First-principles data

* PdSnSe4 (space group C2/m), started as C2/m: r2SCAN+rVV10 heat of formation -0.39 eV per atom
* LuZn2 (space group P6/mmm): HSE06 hybrid DFT heat of formation -0.37 eV per atom